Simulation summary

compound; system; functional; remark; result
dissociation step [Fe(C2H3O2)(H2O)5]⁺ = [Fe(C2H3O2)(OH)(H2O)4] + H⁺ (aqueous); ligand, in any protonation state: acetate; LC-ωPBE-D3(BJ)/SMD//B3LYP-D4 with no outer waters and a literature proton hydration energy; "the same calculation in ωB97M-V/SMD missed its lab check; the method's mean absolute error on like measurements is 4.1 log units"; pKa at 25 °C 11.6
the aqueous equilibrium [Sn(C3H2O4)(OH)2(H2O)2] ⇌ [Sn(C3H2O4)(OH)3(H2O)]⁻ + H⁺; ligand, in any protonation state: malonate; PBE0-D3(BJ)/SMD//B3LYP-D4 with no outer waters and a literature proton hydration energy; "the same calculation in ωB97M-V/SMD missed its lab check; the method's mean absolute error on like measurements is 4.1 log units"; pKa at 25 °C 1.3
reaction [Mg(C6H4O2)(H2O)4](aq) ⇌ [Mg(C6H4O2)(OH)(H2O)2]⁻(aq) + H2O + H⁺(aq); ligand, in any protonation state: catecholate; r²SCAN-D4/SMD//B3LYP-D4 with no outer waters and a literature proton hydration energy; "the same calculation in ωB97M-V/SMD missed its lab check; the method's mean absolute error on like measurements is 4.0 log units"; pKa at 25 °C 15.1
solution-phase equilibrium [Fe(C2H7NO)(H2O)4]²⁺ ⇌ [Fe(C2H7NO)(OH)(H2O)2]⁺ + H⁺ + H2O (solvent: water); ligand, in any protonation state: ethanolamine; PBE0-D3(BJ)/SMD//B3LYP-D4 with 12 explicit outer waters; "the same calculation in ωB97M-V/SMD missed its lab check; the method's mean absolute error on like measurements is 2.2 log units"; pKa at 25 °C 7.8
aqueous equilibrium [Zn(C10H12N2O8)]²⁻ + H2O ⇌ [Zn(C10H12N2O8)(OH)]³⁻ + H⁺; ligand, in any protonation state: ethylenediaminetetraacetate; r²SCAN-D4/SMD//B3LYP-D4 with no outer waters and a literature proton hydration energy; "the same calculation in ωB97M-V/SMD missed its lab check; the method's mean absolute error on like measurements is 4.0 log units"; pKa at 25 °C 19.8
[Ce(H3SiO4)(H2O)7]³⁺(aq) ⇌ [Ce(H3SiO4)(OH)(H2O)6]²⁺(aq) + H⁺(aq); ligand, in any protonation state: silicate; r²SCAN-D4/SMD//B3LYP-D4 with 12 explicit outer waters; "the same calculation in ωB97M-V/SMD missed its lab check; the method's mean absolute error on like measurements is 2.6 log units"; pKa at 25 °C -1.8
acid ionization [Ca(C6H6O7)(H2O)5](aq) ⇌ H⁺(aq) + [Ca(C6H5O7)(H2O)5]⁻(aq); ligand, in any protonation state: citrate; ωB97M-V/SMD//B3LYP-D4 with 12 explicit outer waters; "this method missed its lab check; the method's mean absolute error on like measurements is 1.6 log units"; "pKa at 25 °C 4.5; standard Gibbs energy of reaction at 25 °C 25.5 kJ/mol"
Ag(C2H4NO2)(H2O)3(aq) = Ag(C2H4NO2)(OH)⁻ + 2 H2O + H⁺; ligand, in any protonation state: glycinate; LC-ωPBE-D3(BJ)/SMD//B3LYP-D4 with no outer waters and a literature proton hydration energy; "the same calculation in ωB97M-V/SMD missed its lab check; the method's mean absolute error on like measurements is 4.1 log units"; pKa at 25 °C 10.4
the aqueous equilibrium [Ru(CH3N5)2(OH)2(H2O)2]⁺ ⇌ [Ru(CH2N5)(CH3N5)(OH)2(H2O)2] + H⁺; ligand, in any protonation state: 5-aminotetrazolate; ωB97M-V/SMD//B3LYP-D4 with 12 explicit outer waters; "this method missed its lab check; the method's mean absolute error on like measurements is 1.6 log units"; "pKa at 25 °C 3.3; standard Gibbs energy of reaction at 25 °C 19.0 kJ/mol"
the aqueous equilibrium [Zn(C3H4N2)2(H2O)4]²⁺ ⇌ [Zn(C3H4N2)2(OH)(H2O)]⁺ + 2 H2O + H⁺; ligand, in any protonation state: imidazole; ωB97M-V/C-PCM//B3LYP-D4 with no outer waters and a literature proton hydration energy; the same calculation in ωB97M-V/SMD missed its lab check; pKa at 25 °C 5.4
acid ionization [Ge(C3H2O4)2(H2O)2](aq) ⇌ H⁺(aq) + [Ge(C3H2O4)2(OH)(H2O)]⁻(aq); ligand, in any protonation state: malonate; PBE0-D3(BJ)/SMD//B3LYP-D4 with no outer waters and a literature proton hydration energy; "the same calculation in ωB97M-V/SMD missed its lab check; the method's mean absolute error on like measurements is 4.1 log units"; pKa at 25 °C -4.0
the aqueous equilibrium [Hg(C5H7O2)(H2O)3]⁺ ⇌ [Hg(C5H7O2)(OH)] + 2 H2O + H⁺; ligand, in any protonation state: acetylacetonate; DLPNO-CCSD(T)/CBS//B3LYP-D4 plus ωB97M-V/SMD solvation with no outer waters and a literature proton hydration energy; "the same calculation in ωB97M-V/SMD missed its lab check; the method's mean absolute error on like measurements is 4.4 log units"; pKa at 25 °C -3.0
formation of neutral [Ce(C2H4NO2)2(OH)(H2O)3] plus H2O and H⁺ from the [Ce(C2H4NO2)2(H2O)5]⁺ cation in water; ligand, in any protonation state: glycinate; r²SCAN-D4/SMD//B3LYP-D4 with 12 explicit outer waters; "the same calculation in ωB97M-V/SMD missed its lab check; the method's mean absolute error on like measurements is 2.6 log units; Ce's f orbital was held fixed, which can move it by several kJ/mol"; pKa at 25 °C 11.9
dissociation step [Pt(C5H7O2)(H2O)2]⁺ = [Pt(C5H7O2)(OH)(H2O)] + H⁺ (aqueous); ligand, in any protonation state: acetylacetonate; PBE0-D3(BJ)/SMD//B3LYP-D4 with 12 explicit outer waters; "the same calculation in ωB97M-V/SMD missed its lab check; the method's mean absolute error on like measurements is 2.2 log units"; pKa at 25 °C 3.1
reaction [Sr(C3H2O4)(H2O)7](aq) ⇌ [Sr(C3H2O4)(OH)(H2O)5]⁻(aq) + H2O + H⁺(aq); ligand, in any protonation state: malonate; ωB97M-V/SMD//B3LYP-D4 with no outer waters and a literature proton hydration energy; "this method missed its lab check; the method's mean absolute error on like measurements is 4.1 log units"; "pKa at 25 °C 18.2; standard Gibbs energy of reaction at 25 °C 103.8 kJ/mol"
loss of H⁺ from [Pb(H2PO4)(H2O)4]⁺ with uptake of H2O, giving neutral [Pb(HPO4)(H2O)5] in aqueous solution; ligand, in any protonation state: phosphate; PBE0-D3(BJ)/SMD//B3LYP-D4 with 12 explicit outer waters; "the same calculation in ωB97M-V/SMD missed its lab check; the method's mean absolute error on like measurements is 2.2 log units"; pKa at 25 °C 0.7